First-principles data

formula	system	theory	remark	result
unsupported (100) nanosheet comprising 5 cationic layers of orthorhombic Pca21-ZrO2	polar axis ∥ c, adsorbate-free	r²SCAN on r²SCAN+rVV10 geometries	not checked against measurements; it may have no barrier to the lower form; only metastable	surface energy (mean of both faces) 1.5 J/m²; energy relative to the bulk monoclinic (P21/c) phase 528.7 meV per cation; magnitude of the difference between its faces' vacuum levels 0.01 eV
Pbcn HfO2 (011) slab in vacuum (8 cation layers)	Miller indices referred to a 4.9 × 5.7 × 5.2 Å cell, clean surface	r²SCAN+rVV10	not checked against measurements	surface energy (mean of both faces) 2.1 J/m²; energy relative to the bulk monoclinic (P21/c) phase 732.5 meV per cation; energy of the crystal that it was cut from relative to the bulk monoclinic (P21/c) phase 120.4 meV per cation; magnitude of the difference between its faces' vacuum levels 0.00 eV
unsupported (101) nanosheet comprising 8 cationic layers of orthorhombic Pca21-Hf0.5Zr0.5O2	spontaneous polarization along c, Hf/Zr/Hf/Zr plane sequence, 1 H2O/37 Å² adsorbed on each face, 1 H⁺/37 Å² shifted from the + face to the − face	LDA on r²SCAN+rVV10 geometries	not checked against measurements	surface energy (mean of both faces, relative to the crystal and free H2O at 0 K) 0.9 J/m²; energy relative to the bulk monoclinic (P21/c) phase and free H2O at 0 K 304.2 meV per cation; energy of the crystal that it was cut from relative to the bulk monoclinic (P21/c) phase 43.3 meV per cation; energy change from the bare film (per cell, taking up H2O, negative if favorable) -5.271 eV